{"compound": "RuPt5Ag4Cu4", "space_group": "P1", "method": "optB88-vdW", "remark": "doubtful: it includes the strain energy of another functional's geometry", "enthalpy of mixing ΔH_mix from the C2/m end members Pt3Ag2Cu2 and Ru3Ag2Cu2 [meV per atom]": 8.347}
{"compound": "Ru5PtAg4Cu4", "space_group": "P-1", "method": "HSEsol", "remark": "doubtful: it includes the strain energy of another functional's geometry", "enthalpy of mixing ΔH_mix from the C2/m end members Pt3Ag2Cu2 and Ru3Ag2Cu2 [meV per atom]": 11.81}